DFT results

Task: estimate the PET-OMat-S (machine-learned potential) result for tetragonal CaPt<sub>2</sub>B<sub>2</sub>C (I4/mmm).
Answer: volume 13.1 Å³ per atom

Task: estimate the SevenNet-0 (machine-learned potential) result for rhombohedral ordered Hg<sub>0.6</sub>Cd<sub>0.4</sub>Se (R3m).
Answer: volume 30.5 Å³ per atom